Calculated properties

| formula | space group | system | theory | remark | d(Mo–Si) of the most stretched bond at tensile strain ε = 12.5% [Å] | d(Mo–Si) of the most stretched bond at tensile strain ε = 15% [Å] | d(Mo–Si) of the most stretched bond at tensile strain ε = 17.5% [Å] | d(Mo–Si) of the most stretched bond at tensile strain ε = 20% [Å] | d(Mo–Si) of the most stretched bond at tensile strain ε = 22.5% [Å] |
|---|---|---|---|---|---|---|---|---|---|
| pentamolybdenum trisilicide | I4/mcm | W5Si3-type structure, in tension along [110], other stresses relaxed | DFT (r2SCAN) | past the first instability in r2SCAN | 2.755 | 2.812 | 2.902 | 2.996 | 3.140 |